Relaxed structures from a DFT study of these cases:
- an O vacancy with added 2 H near the interface of monoclinic HfO2(001) on amorphous SiO2
- an O vacancy near the interface of monoclinic HfO2(001) on amorphous SiO2

They can include metastable forms and reference structures, such as a clean host or a free molecule. Learned potentials proposed many of the starting structures, and made any amorphous part.

A periodic cell (H2Hf50O177Si39, charge +4), relaxed in r2SCAN:
268
Lattice="11.4649 0 0 0.1224 11.5557 0 0 0 26.6217" pbc="T T T"
O 0.533 4.064 -0.001
O 2.868 8.627 0.048
O 10.456 1.829 0.055
O 7.921 8.853 0.102
O 3.417 11.3 0.072
O 1.18 6.709 0.192
O 6.055 4.143 0.267
O 2.746 2.27 0.477
O 0.568 9.281 0.467
O 7.421 0.257 0.578
O 9.636 5.249 0.55
Hf 5.652 11.39 0.588
O 5.472 6.985 0.707
Hf 3.556 6.76 0.836
Hf 9.973 9.002 0.925
Hf 0.745 2.219 1.162
Hf 7.685 4.497 1.165
Hf 9.092 0.784 1.342
Hf 4.645 3.168 1.323
Hf 0.101 5.564 1.527
Hf 2.365 10.076 1.497
Hf 6.795 8.005 1.636
O 3.545 4.901 1.724
O 1.148 0.298 1.762
O 8.247 2.692 1.778
O 5.788 9.728 1.857
O 10.605 7.346 1.993
O 5.417 1.447 2.346
O 7.708 6.157 2.429
O 10.083 10.687 2.381
O 0.857 3.758 2.506
O 3.235 8.335 2.535
O 10.769 1.735 2.716
O 8.574 8.664 2.717
O 6.245 4.028 2.789
O 1.588 6.254 2.837
O 3.777 10.947 2.786
O 8.086 0.547 3.248
O 3.455 2.826 3.189
O 10.282 5.103 3.224
O 1.177 9.711 3.234
O 5.841 7.572 3.466
Hf 7.08 2.277 3.607
Hf 2.562 4.605 3.631
Hf 0.281 11.529 3.598
Hf 9.453 6.948 3.655
Hf 4.777 9.333 3.695
Hf 3.914 1.042 3.974
Hf 8.618 10.303 4.05
Hf 10.799 3.34 4.091
Hf 6.271 5.682 4.101
Hf 1.713 7.921 4.064
O 1.875 0.749 4.425
O 6.6 10.036 4.439
O 8.794 3.001 4.504
O 4.265 5.377 4.45
O 11.166 7.55 4.57
O 5.8 1.297 5.026
O 1.239 3.614 5.083
O 8.155 5.913 5.094
O 3.574 8.23 5.131
O 10.486 10.538 5.055
O 4.308 10.706 5.347
O 11.085 1.465 5.353
O 6.529 3.763 5.372
O 1.991 6.053 5.405
O 8.886 8.377 5.389
O 3.528 2.052 5.874
O 10.425 4.379 5.933
O 1.297 8.993 5.898
O 8.22 11.322 5.92
O 5.896 6.579 6.027
Hf 1.539 1.729 6.234
Hf 6.221 10.965 6.242
Hf 8.42 4.043 6.278
Hf 3.873 6.336 6.287
Hf 10.797 8.607 6.294
Hf 9.838 0.435 6.668
Hf 5.255 2.722 6.656
Hf 0.699 5.031 6.713
Hf 7.63 7.333 6.726
Hf 3.034 9.66 6.681
O 4.29 4.507 7.129
O 6.616 9.104 7.061
O 2.081 11.464 7.11
O 8.94 2.272 7.201
O 11.225 6.815 7.223
O 6.152 1.052 7.685
O 1.558 3.342 7.722
O 3.916 7.956 7.72
O 10.809 10.288 7.684
O 8.485 5.644 7.755
O 0.013 1.274 8.016
O 6.917 3.613 7.998
O 2.367 5.897 8.003
O 4.7 10.53 7.954
O 9.293 8.177 8.083
O 8.744 0.112 8.512
O 4.155 2.382 8.518
O 1.902 9.28 8.482
O 11.029 4.644 8.631
O 6.558 7.017 8.67
Hf 7.812 1.894 8.896
Hf 3.224 4.16 8.885
Hf 5.587 8.791 8.86
Hf 1.028 11.103 8.878
Hf 10.125 6.44 8.988
Hf 9.342 9.892 9.249
Hf 4.635 0.596 9.279
Hf 2.438 7.513 9.284
Hf 0.048 2.84 9.378
Hf 6.949 5.173 9.358
O 7.366 9.503 9.609
O 2.635 0.165 9.778
O 4.942 4.918 9.841
O 0.431 7.109 9.855
O 9.518 2.417 10.054
O 6.527 0.854 10.291
O 1.908 3.128 10.332
O 4.291 7.72 10.326
O 11.189 10.039 10.332
O 8.783 5.376 10.382
O 5.1 10.19 10.543
O 7.167 3.343 10.595
O 2.645 5.6 10.613
O 0.329 0.954 10.654
O 9.626 7.753 10.962
O 2.009 8.861 11.024
O 4.224 1.661 11.085
O 8.916 10.947 11.061
O 11.143 3.949 11.307
Hf 7.034 10.429 11.402
Hf 0.099 8.269 11.486
Hf 2.272 1.121 11.59
Hf 9.073 3.748 11.553
Hf 4.559 5.925 11.586
O 6.555 6.12 11.579
Hf 3.697 9.387 11.789
Hf 5.995 2.17 11.858
Hf 1.498 4.499 11.893
Hf 10.611 11.483 11.978
Hf 8.175 7.069 12.32
O 7.166 8.761 12.36
O 4.925 3.96 12.508
O 3.235 11.132 12.459
O 1.101 6.986 12.743
O 6.116 0.123 12.846
O 2.465 2.892 12.859
O 3.798 7.694 12.931
O 10.684 9.601 12.879
O 7.748 2.637 12.989
O 9.512 5.28 13.022
O 0.719 0.457 13.118
O 3.023 5.403 13.199
O 9.284 0.608 13.424
Si 3.882 3.288 13.604
Si 2.504 6.908 13.593
O 4.75 1.869 13.747
H 10.196 9.468 13.722
O 10.063 2.982 13.786
O 0.53 4.651 13.895
Si 8.799 1.976 14.1
Si 10.354 4.532 14.204
Si 5.369 0.425 14.264
O 8.339 7.141 14.281
O 1.661 9.706 14.269
Si 1.098 11.249 14.522
H 1.086 4.485 14.671
O 4.481 10.932 14.921
O 3.701 3.725 15.107
O 2.333 7.346 15.134
O 2.075 0.456 15.421
O 6.469 0.657 15.375
O 9.459 9.125 15.411
O 11.194 11.088 15.377
O 8.376 2.173 15.649
Si 8.579 7.763 15.745
Si 1.848 8.813 15.651
O 10.242 4.753 15.766
Si 3.4 11.159 16.137
Si 10.651 9.83 16.269
Si 6.975 1.771 16.432
O 5.95 3.034 16.431
O 0.421 8.769 16.384
Si 4.513 3.804 16.523
O 7.182 7.999 16.478
O 2.895 9.669 16.544
O 4.663 5.387 16.71
O 9.44 6.895 16.815
Si 10.398 5.645 17.147
O 0.461 6.146 17.34
O 3.795 0.504 17.354
O 3.519 3.124 17.581
O 4.877 7.888 17.609
O 10.086 10.27 17.67
Si 6.391 8.462 17.813
O 6.59 10.061 17.801
O 7.107 1.082 17.872
Si 4.381 6.38 17.964
Si 3.212 1.716 18.319
O 2.83 6.363 18.36
O 10.046 4.765 18.458
O 1.636 1.525 18.576
Si 1.274 6.44 18.738
Si 7.049 11.268 18.782
O 5.301 5.769 19.133
O 6.898 7.839 19.235
Si 10.03 10.766 19.216
O 10.783 0.544 19.329
O 0.949 7.893 19.339
O 8.464 11.008 19.517
O 4.025 1.734 19.686
Si 0.537 1.488 19.791
O 0.767 5.348 19.81
Si 10.878 4.453 19.863
O 5.865 11.323 19.861
O 11.346 2.932 19.98
Si 6.38 6.532 20.067
O 10.668 9.641 20.169
O 7.622 5.566 20.378
O 1.856 10.086 20.429
Si 0.655 8.981 20.482
Si 4.825 0.779 20.715
O 9.96 4.798 21.143
O 1.254 0.972 21.155
O 5.897 1.688 21.49
O 5.573 6.834 21.452
Si 2.226 11.196 21.576
O 3.82 11.541 21.585
Si 8.447 5.002 21.655
O 5.278 4.192 21.875
O 0.588 8.409 22
O 7.789 3.582 22.149
Si 6.279 2.999 22.335
Si 5.072 5.683 22.485
O 8.365 6.133 22.835
O 3.563 5.799 22.997
O 1.702 10.564 22.997
Si 0.744 9.273 23.365
O 5.984 5.759 23.827
O 6.028 2.496 23.868
O 10.774 9.753 23.925
Si 7.362 6.53 24.056
O 10.117 0.661 24.281
O 1.649 4.77 24.283
O 7.088 8.097 24.289
O 11.267 2.947 24.359
O 3.498 1.386 24.542
Si 3.191 5.174 24.453
O 8.271 10.364 24.457
O 1.323 8.337 24.553
O 10.619 5.433 24.744
Si 4.76 2.416 24.839
Si 9.802 10.724 24.752
O 4.045 3.853 24.874
Si 0.31 4.343 25.005
Si 11.071 1.584 25.151
Si 7.262 9.382 25.259
O 8.051 5.956 25.433
O 3.462 6.216 25.613
O 1.092 1.032 25.664
O 5.923 10.17 25.671
Si 9.634 6.152 25.788
Si 2.73 1.062 25.932
O 10.093 7.664 26.006
Si 1.369 8.185 26.147
O 5.167 1.807 26.323
O 9.954 10.745 26.385

A periodic cell (H2Hf50O177Si39, charge +4), relaxed in r2SCAN:
268
Lattice="11.4649 0 0 0.1224 11.5557 0 0 0 26.6217" pbc="T T T"
O 0.538 4.055 0.003
O 10.457 1.828 0.064
O 2.873 8.614 0.059
O 7.923 8.837 0.105
O 3.413 11.287 0.071
O 1.178 6.702 0.19
O 6.068 4.128 0.278
O 2.748 2.257 0.479
O 9.636 5.241 0.548
O 0.569 9.272 0.471
O 7.417 0.241 0.589
Hf 5.649 11.373 0.6
O 5.473 6.967 0.704
Hf 3.558 6.745 0.848
Hf 9.977 8.983 0.929
Hf 0.749 2.203 1.166
Hf 7.697 4.473 1.179
Hf 9.095 0.762 1.345
Hf 4.652 3.151 1.327
Hf 0.107 5.55 1.531
Hf 2.367 10.062 1.503
Hf 6.797 7.98 1.637
O 3.554 4.882 1.731
O 1.148 0.279 1.763
O 8.25 2.667 1.784
O 5.794 9.702 1.86
O 10.609 7.328 1.999
O 5.421 1.425 2.346
O 7.713 6.133 2.44
O 10.087 10.664 2.386
O 0.862 3.739 2.509
O 3.237 8.312 2.541
O 10.77 1.716 2.714
O 8.578 8.637 2.713
O 6.25 4.001 2.803
O 1.595 6.23 2.842
O 3.789 10.924 2.782
O 3.46 2.801 3.188
O 10.287 5.078 3.224
O 1.183 9.688 3.241
O 8.091 0.52 3.254
O 5.838 7.539 3.464
Hf 7.088 2.25 3.615
Hf 2.57 4.58 3.637
Hf 0.278 11.506 3.597
Hf 9.453 6.92 3.659
Hf 4.777 9.301 3.697
Hf 3.926 1.018 3.971
Hf 8.618 10.269 4.045
Hf 10.803 3.315 4.093
Hf 6.275 5.656 4.114
Hf 1.715 7.897 4.072
O 1.884 0.72 4.413
O 6.602 9.991 4.441
O 8.798 2.99 4.498
O 4.272 5.343 4.463
O 11.172 7.51 4.576
O 5.808 1.265 5.023
O 10.487 10.494 5.047
O 1.242 3.584 5.084
O 8.162 5.878 5.11
O 3.579 8.196 5.136
O 11.083 1.416 5.334
O 6.538 3.736 5.395
O 2.002 6.025 5.418
O 8.883 8.338 5.381
O 4.312 10.667 5.353
O 3.536 2.028 5.866
O 10.434 4.34 5.95
O 1.301 8.957 5.909
O 8.22 11.264 5.916
O 5.899 6.561 6.031
Hf 1.543 1.682 6.215
Hf 6.227 10.912 6.242
Hf 8.43 4 6.293
Hf 3.88 6.312 6.304
Hf 10.794 8.58 6.293
Hf 9.838 0.373 6.662
Hf 5.257 2.688 6.655
Hf 0.714 5.004 6.72
Hf 7.637 7.297 6.735
Hf 3.039 9.616 6.692
O 8.888 2.183 7.149
O 4.316 4.487 7.141
O 6.627 9.066 7.091
O 2.101 11.424 7.098
O 11.262 6.803 7.247
O 6.145 1.005 7.668
O 1.594 3.304 7.71
O 3.911 7.916 7.737
O 10.807 10.24 7.668
O 8.5 5.603 7.78
O 0.032 1.243 7.958
O 2.37 5.857 8.041
O 4.704 10.476 7.964
O 6.939 3.568 8.054
O 9.294 8.14 8.053
O 8.732 0.025 8.524
O 4.164 2.347 8.502
O 1.911 9.248 8.515
O 11.066 4.623 8.619
O 6.566 6.962 8.688
Hf 7.799 1.794 8.867
Hf 3.281 4.147 8.905
Hf 5.569 8.739 8.883
Hf 1.013 11.068 8.867
Hf 10.161 6.43 8.995
Hf 4.598 0.545 9.254
Hf 0.151 2.812 9.293
Hf 2.38 7.482 9.341
Hf 9.338 9.789 9.294
Hf 7.031 5.148 9.39
O 7.338 9.439 9.682
O 2.627 0.139 9.777
O 9.589 2.388 9.852
O 5.035 4.86 9.86
O 0.414 7.019 9.951
O 6.466 0.79 10.272
O 1.944 3.146 10.317
O 4.264 7.7 10.341
O 11.156 10.09 10.255
O 8.881 5.308 10.428
O 0.366 0.958 10.594
O 2.75 5.566 10.634
O 5.049 10.138 10.584
O 7.271 3.201 10.703
O 9.545 7.891 10.836
O 4.184 1.691 11.038
O 1.913 8.773 11.11
O 8.862 10.978 11.15
O 11.19 3.915 11.286
Hf 9.229 3.563 11.384
Hf 6.99 10.413 11.424
Hf 2.247 1.139 11.587
Hf 4.649 5.918 11.568
O 6.647 6.17 11.565
Hf 11.461 8.102 11.717
Hf 5.9 2.095 11.835
Hf 3.606 9.353 11.818
Hf 1.518 4.555 11.895
Hf 10.662 11.402 11.878
Hf 8.213 7.169 12.386
O 3.212 11.141 12.435
O 4.979 3.952 12.483
O 7.238 8.834 12.528
O 1.316 6.762 12.706
O 2.448 2.944 12.847
O 10.873 9.669 12.752
O 6.109 0.174 12.868
O 9.326 1.663 12.869
O 10.251 6.391 12.981
O 3.891 7.638 12.951
O 0.693 0.524 13.082
O 3.189 5.288 13.289
O 7.174 2.885 13.5
Si 3.851 3.414 13.59
O 9.358 4.027 13.624
Si 2.649 6.807 13.641
O 4.636 1.879 13.692
O 0.467 4.53 13.831
H 6.712 3.586 13.982
Si 8.714 2.539 14.088
Si 10.42 5.228 14.104
O 1.706 9.688 14.188
Si 5.329 0.506 14.283
O 8.154 6.836 14.383
Si 1.022 11.194 14.426
H 0.834 4.071 14.598
O 4.451 11.01 14.951
O 3.813 3.692 15.147
O 2.372 7.327 15.136
O 11.036 11.01 15.139
O 6.481 0.768 15.348
O 1.931 0.399 15.419
O 9.262 8.988 15.407
Si 1.819 8.799 15.582
O 8.518 2.252 15.654
O 10.41 5.138 15.689
Si 8.387 7.652 15.781
Si 10.522 9.757 16.072
Si 3.305 11.17 16.122
O 0.33 8.732 16.173
Si 7.073 1.808 16.427
O 6.105 3.121 16.431
O 6.965 7.955 16.442
Si 4.624 3.831 16.545
O 2.824 9.663 16.516
O 4.763 5.42 16.701
O 9.199 6.885 16.976
Si 10.352 5.788 17.206
O 3.707 0.514 17.336
O 0.345 6.401 17.486
O 10.127 10.307 17.505
O 3.665 3.139 17.619
O 4.755 7.914 17.7
O 7.198 1.068 17.836
Si 6.289 8.471 17.821
O 6.569 10.062 17.783
Si 4.356 6.36 17.97
Si 3.238 1.747 18.325
O 2.796 6.174 18.266
O 10.066 4.722 18.392
O 1.656 1.666 18.589
Si 1.305 6.418 18.803
Si 7.112 11.247 18.754
Si 10.112 10.703 19.077
O 5.26 5.765 19.16
O 6.844 7.851 19.226
O 10.889 0.458 19.283
O 8.548 10.941 19.426
O 1.249 7.841 19.512
O 4.063 1.692 19.68
Si 0.551 1.492 19.785
Si 10.85 4.416 19.83
O 0.763 5.272 19.798
O 5.961 11.339 19.868
O 11.237 2.876 19.985
O 10.757 9.522 19.963
Si 6.348 6.542 20.07
O 7.599 5.582 20.366
Si 0.736 8.995 20.489
O 1.885 10.146 20.452
Si 4.881 0.767 20.716
O 9.938 4.821 21.096
O 1.298 1.02 21.154
O 5.933 1.699 21.489
O 5.56 6.843 21.465
Si 8.437 5.023 21.638
Si 2.264 11.245 21.599
O 3.869 11.549 21.6
O 5.276 4.193 21.88
O 0.571 8.492 22.02
O 7.792 3.605 22.152
Si 6.288 3.01 22.343
Si 5.07 5.683 22.494
O 8.366 6.154 22.817
O 3.563 5.794 23.009
O 1.727 10.619 23.021
Si 0.762 9.329 23.391
O 5.993 5.753 23.828
O 6.032 2.495 23.871
Si 7.367 6.534 24.049
O 10.795 9.79 23.963
O 10.088 0.679 24.301
O 1.656 4.753 24.287
O 7.084 8.097 24.287
O 11.266 2.946 24.362
O 3.5 1.381 24.544
Si 3.195 5.164 24.463
O 8.271 10.357 24.469
O 1.342 8.364 24.557
O 10.63 5.432 24.745
Si 4.765 2.407 24.845
Si 9.793 10.738 24.774
O 4.054 3.847 24.887
Si 0.316 4.338 25.009
Si 11.066 1.587 25.16
Si 7.26 9.374 25.267
O 8.062 5.955 25.418
O 3.458 6.208 25.622
O 1.089 1.027 25.664
O 5.92 10.159 25.678
Si 9.639 6.146 25.786
Si 2.729 1.051 25.931
O 10.1 7.658 26.006
Si 1.375 8.179 26.15
O 5.172 1.794 26.325
O 9.946 10.749 26.407

A periodic cell (H2Hf50O177Si39, charge +4), relaxed in r2SCAN:
268
Lattice="11.4649 0 0 0.1224 11.5557 0 0 0 26.6217" pbc="T T T"
O 0.538 4.053 0.007
O 10.456 1.826 0.077
O 2.865 8.611 0.069
O 7.916 8.826 0.104
O 3.407 11.285 0.075
O 1.168 6.702 0.192
O 6.071 4.123 0.28
O 2.748 2.252 0.485
O 9.63 5.24 0.54
O 0.562 9.272 0.477
O 7.413 0.228 0.611
Hf 5.646 11.365 0.598
O 5.457 6.96 0.723
Hf 3.541 6.738 0.857
Hf 9.969 8.981 0.931
Hf 0.749 2.197 1.173
Hf 7.699 4.465 1.182
Hf 4.652 3.146 1.329
Hf 9.094 0.756 1.359
Hf 0.098 5.543 1.528
Hf 2.36 10.059 1.508
Hf 6.787 7.979 1.637
O 3.546 4.871 1.734
O 1.141 0.274 1.771
O 8.245 2.658 1.792
O 5.781 9.699 1.867
O 10.596 7.321 1.998
O 5.414 1.42 2.354
O 7.704 6.13 2.438
O 10.08 10.657 2.4
O 0.852 3.736 2.512
O 3.232 8.308 2.55
O 10.766 1.707 2.728
O 8.567 8.639 2.717
O 6.241 3.996 2.801
O 1.592 6.226 2.836
O 3.777 10.917 2.794
O 3.451 2.793 3.194
O 10.271 5.068 3.217
O 1.174 9.679 3.245
O 8.091 0.516 3.281
O 5.839 7.542 3.476
Hf 7.073 2.241 3.618
Hf 2.559 4.571 3.637
Hf 0.268 11.495 3.607
Hf 9.438 6.913 3.651
Hf 4.769 9.297 3.707
Hf 3.913 1.01 3.977
Hf 10.79 3.31 4.094
Hf 6.257 5.649 4.108
Hf 1.713 7.888 4.07
Hf 8.611 10.261 4.063
O 1.868 0.713 4.423
O 8.785 2.985 4.5
O 4.258 5.34 4.462
O 6.594 9.999 4.452
O 11.164 7.496 4.567
O 5.794 1.257 5.029
O 1.228 3.57 5.085
O 8.145 5.867 5.107
O 3.569 8.189 5.143
O 10.479 10.487 5.063
O 11.063 1.402 5.362
O 6.521 3.728 5.385
O 1.99 6.014 5.416
O 8.871 8.325 5.372
O 4.298 10.657 5.365
O 3.518 2.014 5.872
O 10.418 4.34 5.942
O 1.291 8.949 5.907
O 5.882 6.542 6.036
O 8.219 11.235 5.977
Hf 1.529 1.665 6.23
Hf 8.413 4.001 6.281
Hf 3.862 6.304 6.311
Hf 10.79 8.56 6.275
Hf 6.212 10.912 6.254
Hf 9.838 0.365 6.698
Hf 5.229 2.699 6.652
Hf 0.707 4.983 6.714
Hf 7.615 7.285 6.724
Hf 3.022 9.605 6.703
O 4.278 4.48 7.14
O 6.611 9.056 7.093
O 2.082 11.409 7.111
O 8.868 2.173 7.153
O 11.267 6.79 7.246
O 6.133 1.016 7.667
O 1.574 3.288 7.713
O 3.901 7.909 7.746
O 10.772 10.204 7.678
O 8.481 5.596 7.778
O 0.012 1.208 7.991
O 6.909 3.595 8.033
O 9.285 8.094 8.015
O 4.699 10.476 7.977
O 2.345 5.85 8.051
O 4.154 2.353 8.505
O 1.886 9.231 8.523
O 11.042 4.599 8.59
O 8.743 0.035 8.674
O 6.561 6.977 8.688
Hf 7.752 1.853 8.844
Hf 3.25 4.148 8.937
Hf 5.553 8.737 8.884
Hf 1.006 11.052 8.902
Hf 10.164 6.387 8.98
Hf 4.585 0.562 9.253
Hf 0.143 2.803 9.314
Hf 9.359 9.661 9.268
Hf 7.008 5.168 9.403
Hf 2.352 7.46 9.363
O 7.34 9.474 9.687
O 2.626 0.131 9.785
O 5.014 4.87 9.85
O 9.56 2.359 9.867
O 0.383 7.008 9.978
H 8.696 0.107 10.296
O 6.467 0.789 10.268
O 1.943 3.11 10.312
O 4.229 7.718 10.347
O 11.092 10.153 10.263
O 8.871 5.324 10.433
O 0.382 0.954 10.642
O 5.034 10.119 10.614
O 7.259 3.213 10.666
O 2.728 5.571 10.654
O 9.521 7.941 10.789
O 4.202 1.685 11.031
O 1.855 8.793 11.117
O 11.173 3.894 11.195
O 8.817 11.159 11.164
Hf 9.229 3.579 11.386
Hf 6.894 10.402 11.434
O 6.627 6.191 11.54
Hf 2.278 1.158 11.605
Hf 4.616 5.918 11.575
Hf 5.909 2.109 11.839
Hf 11.429 8.061 11.762
Hf 3.55 9.34 11.838
Hf 1.47 4.53 11.983
Hf 10.73 11.451 11.962
Hf 8.203 7.155 12.398
O 3.236 11.146 12.442
O 5.009 3.963 12.472
O 7.302 8.877 12.522
O 1.339 6.809 12.743
O 10.84 9.681 12.742
O 2.507 2.933 12.835
O 6.13 0.188 12.882
O 9.409 1.655 12.902
O 10.229 6.464 12.96
O 3.893 7.644 12.962
O 0.739 0.512 13.122
O 3.232 5.294 13.297
O 7.24 2.884 13.463
Si 3.876 3.45 13.599
O 9.382 4.062 13.575
O 4.674 1.902 13.686
O 0.487 4.545 13.689
Si 2.663 6.798 13.679
H 6.788 3.621 13.902
Si 10.556 5.216 14.032
Si 8.786 2.575 14.089
O 1.734 9.689 14.208
Si 5.361 0.543 14.304
O 8.061 6.854 14.361
Si 1.052 11.192 14.478
O 4.482 11.052 14.975
O 11.046 10.989 15.143
O 3.91 3.72 15.151
O 2.422 7.333 15.172
O 6.523 0.814 15.351
O 9.316 8.916 15.383
O 1.949 0.397 15.47
O 10.413 5.209 15.614
Si 1.868 8.803 15.61
O 8.565 2.291 15.651
Si 8.367 7.629 15.772
Si 10.538 9.723 16.073
O 0.383 8.754 16.208
Si 3.344 11.187 16.156
Si 7.127 1.846 16.435
O 6.961 8.009 16.43
O 6.169 3.16 16.468
O 2.878 9.673 16.532
Si 4.684 3.862 16.562
O 4.812 5.452 16.725
O 9.123 6.825 16.972
Si 10.331 5.768 17.149
O 3.74 0.534 17.368
O 0.282 6.446 17.489
O 10.086 10.264 17.494
O 3.718 3.162 17.625
O 4.753 7.944 17.699
O 7.247 1.085 17.835
Si 6.289 8.496 17.82
O 6.577 10.086 17.796
Si 4.334 6.394 17.966
O 2.763 6.208 18.191
Si 3.263 1.784 18.335
O 10.069 4.668 18.317
O 1.678 1.706 18.582
Si 1.278 6.407 18.772
Si 7.134 11.271 18.756
Si 10.12 10.688 19.06
O 10.934 0.425 19.213
O 5.183 5.811 19.203
O 6.834 7.857 19.223
O 8.567 10.957 19.436
O 1.241 7.796 19.55
O 4.066 1.727 19.704
O 0.763 5.218 19.732
Si 0.557 1.483 19.753
Si 10.834 4.383 19.765
O 5.978 11.377 19.863
O 11.2 2.841 19.969
O 10.761 9.511 19.954
Si 6.322 6.56 20.073
O 7.559 5.573 20.342
Si 0.731 8.974 20.495
O 1.89 10.115 20.453
Si 4.881 0.78 20.72
O 9.919 4.823 21.022
O 1.293 1 21.126
O 5.924 1.695 21.523
O 5.573 6.861 21.492
Si 8.428 5.021 21.596
Si 2.263 11.232 21.583
O 3.868 11.539 21.584
O 5.277 4.198 21.888
O 0.55 8.494 22.032
O 7.795 3.605 22.136
Si 6.292 3.017 22.35
Si 5.075 5.689 22.502
O 8.367 6.151 22.783
O 3.569 5.796 23.021
O 1.725 10.621 23.015
Si 0.76 9.335 23.394
O 6.001 5.752 23.834
O 6.045 2.514 23.887
Si 7.38 6.532 24.023
O 10.798 9.8 23.981
O 10.078 0.685 24.315
O 1.666 4.734 24.29
O 7.096 8.096 24.271
O 11.255 2.949 24.37
Si 3.2 5.16 24.471
O 8.269 10.36 24.479
O 3.507 1.383 24.55
O 1.342 8.372 24.562
O 10.649 5.443 24.746
Si 9.789 10.743 24.785
Si 4.774 2.409 24.852
O 4.06 3.847 24.909
Si 0.32 4.337 25.012
Si 11.061 1.591 25.168
Si 7.259 9.365 25.262
O 8.075 5.957 25.392
O 3.45 6.206 25.632
O 1.087 1.033 25.669
O 5.919 10.149 25.68
Si 9.643 6.149 25.778
Si 2.729 1.051 25.932
O 10.1 7.662 26.007
Si 1.367 8.18 26.152
O 5.177 1.788 26.333
O 9.938 10.751 26.42
